First-principles data

crystal & space group & case & functional & remark & result \\
\hline
Ca2AlTaO6 & P21/c & (010) surface, 10.8 Å film & DFT (PBEsol) & - & theoretical smallest direct gap 3.501 eV \\
Li2TlGaSe4 & I-4 & neutral Ga-on-Tl antisite, 64-atom cell, from the pure elements & r2SCAN meta-GGA & - & defect formation energy -1.17 eV \\
ZnMg$_5$ & R32 & aluminum incorporated on the zinc sublattice (Al$_\text{Zn}$), sublattice concentration 1/8 & HSE06 hybrid DFT & - & substitution energy 0.15 eV \\
Ge$_2$As$_2$Te$_5$ & P-3m1 & - & PBEsol0 & - & theoretical widest gap near the Fermi level 1.161 eV; theoretical gap between filled and empty levels 1.161 eV \\
elpasolite-type FeLiK$_2$F$_6$ & Fm-3m & neutral fluorine interstitial (F$_\text{i}$), supercell size: 30 atoms & DFT-LDA & doubtful & theoretical widest gap near the Fermi level 0.545 eV \\
ZnCd$_2$SSe$_2$ & P3m1 & neutral hydrogen in an interstitial position (H$_\text{i}$), vs. pure elements, 36 atoms/cell & BEEF-vdW & doubtful: it includes the strain energy of another functional's geometry & defect formation energy 2.18 eV \\
Sc$_2$AsO & R-3m & - & SevenNet-0 (machine-learned potential) & doubtful: it relaxed to a cell whose proportions differ from the given one's by over 8% & shear modulus (Hill average) 35.17 GPa; Young's modulus (Hill average) 95.81 GPa; elastic constant C11 133.1 GPa; elastic constant C12 87.29 GPa; elastic constant C13 106.5 GPa; elastic constant C33 228.2 GPa \\
GeBi2Se4 & R-3m & - & r2SCAN+rVV10 & - & mean electron mass 0.17 m_e \\
ScRuNiSi2 & I-4m2 & (100) surface, 7.7 Å film & HSE06 hybrid DFT & - & density of states within about 0.2 eV of the Fermi level 0.421 states/eV per atom \\
InAuMgCa(110) surface & C2/m & 12.4 Å thick layer & PBEsol+D3(BJ) & - & density of states within about 0.2 eV of the Fermi level 0.557 states/eV per atom \\
NbZrHf$_2$N$_4$(11-20) surface & P-6m2 & 6.2 Å thick layer & r2SCAN+SOC & doubtful: it includes the strain energy of another functional's geometry & surface energy 2.42 J/m2 \\
Pb4Sn3S7 & Cm & neutral Sn-on-Pb antisite (site 3 of 4), 42-atom cell & revTPSS & doubtful: the k-points may have missed a band edge, or a crossing of bands & theoretical gap between filled and empty levels 0.090 eV \\
Zn3STeSe & Cc & - & vdW-DF-cx & doubtful: it includes the strain energy of another functional's geometry & energy of formation -0.58 eV/atom \\
WTaSe$_2$Te$_2$ & P3m1 & neutral antisite selenium on the tellurium sublattice (Se$_\text{Te}$) (site 4 of 4), supercell size: 36 atoms & r2SCAN+rVV10 & - & density of states within about 0.4 eV of the Fermi level 0.392 states/eV per atom \\
V2Fe & P-3m1 & (10-10) surface, 14.0 Å film & r2SCAN meta-GGA & - & surface energy 3.32 J/m2 \\
Au$_2$PdCr & P4/mmm & neutral antisite gold on the chromium sublattice (Au$_\text{Cr}$), vs. pure elements, 32 atoms/cell & r2SCAN meta-GGA & doubtful: it includes the strain energy of another functional's geometry & defect formation energy 0.41 eV \\
Co$_4$W$_3$NbGe$_4$ & Pm & - & rMS-RPBEl & - & density of states within about 0.4 eV of the Fermi level 0.656 states/eV per atom \\
Cr$_2$As(100) surface & P4/nmm & 7.0 Å thick layer & DFT (PBEsol) & - & surface energy 2.03 J/m2 \\
AlCu$_2$Ag & Pmmn & - & vdW-DF-C09 & - & volume 13.6 Å³/atom \\
InKGe$_2$O$_6$(001) surface & C2/c & 10.9 Å thick layer & HISS & - & ionization energy 7.69 eV \\
AgIBr$_2$(100) surface & C2/m & 11.0 Å thick layer & LDA (VWN) & doubtful: it includes the strain energy of another functional's geometry & surface energy 0.17 J/m2 \\
IrTiO$_4$ & I4$_1$md & - & v2-sregTM & - & density of states within about 0.4 eV of the Fermi level 0.422 states/eV per atom \\
B$_2$PSb & R3m & arsenic incorporated on the phosphorus sublattice (As$_\text{P}$) (site 2 of 2), sublattice concentration 1/18 & DFT-LDA & doubtful: it includes the strain energy of another functional's geometry & substitution energy 0.43 eV \\
TaFr$_2$OCl$_5$ & I4mm & - & SOGGA & - & theoretical smallest direct gap 2.869 eV \\